Calculated properties

When the etch step (*Si)(*SiH)2SiH + H2O(g) → (*Si)(*SiH)2Si(OH) + H2(g) (H2O replacing H) on H-terminated Si(110) (one H per surface Si atom) (lateral cell size: 1.25 nm²) is calculated with r²SCAN+rVV10, the Si-O distance at the transition state (a bond that the reaction forms) is 1.86 Å, the H-H distance at the transition state (a bond that the reaction forms) is 1.16 Å, the O-H distance at the transition state (a bond that the reaction breaks) is 1.12 Å, the Si-H distance at the transition state (a bond that the reaction breaks) is 1.76 Å and the lower bound on the transition state's imaginary frequency is 1163 cm-1.
When the etch step (*N)2(*NH)SiBr + H2O(g) → (*N)2SiBr(OH)···*NH2 (H2O adding across the Si-N back bond (to *NH)) on β-Si$_3$N$_4$(0001) (NH$_2$: 6.0 nm⁻², NH: 6.0 nm⁻²) (lateral cell size: 1.50 nm²) is calculated with r²SCAN+rVV10, the Si-O distance at the transition state (a bond that the reaction forms) is 1.97 Å, the N-H distance at the transition state (a bond that the reaction forms) is 1.30 Å, the O-H distance at the transition state (a bond that the reaction breaks) is 1.16 Å and the lower bound on the transition state's imaginary frequency is 1017 cm-1.
When the reaction O-SiMe3* + SiH(NMe2)3 → O-SiH(NMe2)2* + SiMe3(NMe2) (inhibitor's displacement; following O-H* + SiMe3(NMe2) → O-SiMe3* + HNMe2; the grafted Si is bonded to one O of the surface) on α-cristobalite SiO2(101) with 4.9 single silanols per nm² (1.63 nm² cell) is calculated with r²SCAN+rVV10, the Si-O distance at the transition state (a bond that the reaction forms) is 2.40 Å, the Si-N distance at the transition state (a bond that the reaction forms) is 1.98 Å, the Si-O distance at the transition state (a bond that the reaction breaks) is 1.95 Å, the Si-N distance at the transition state (a bond that the reaction breaks) is 1.86 Å and the lower bound on the transition state's imaginary frequency is 69 cm-1.
When the reaction SiMe3(NEt2) → SiMe3* + NEt2* (SiMe3(NEt2) = (diethylamino)trimethylsilane) on amorphous Al$_2$O$_3$ with 7.2×10¹⁴ OH/cm² (1.11 nm² periodic slab model) is calculated with r²SCAN+rVV10 (remark: one patch of a glass that a learned potential made; the slab has a lower form), the Si-O distance at the transition state (a bond that the reaction forms) is 1.83 Å, the N-Al distance at the transition state (a bond that the reaction forms) is 1.99 Å, the Si-N distance at the transition state (a bond that the reaction breaks) is 2.36 Å and the lower bound on the transition state's imaginary frequency is 97 cm-1.